According to r2SCAN+rVV10, an individual Ag atom on the (100) surface of Ta has a distance to the nearest Ta atom (at the easiest hop's saddle) of 2.76 Å, a height above the clean surface's outermost atom (at the easiest hop's saddle) of 2.30 Å, a Bader charge (at the easiest hop's saddle) of -0.51 e and a magnitude of its Hirshfeld spin moment (at the easiest hop's saddle) of 0.00 μB.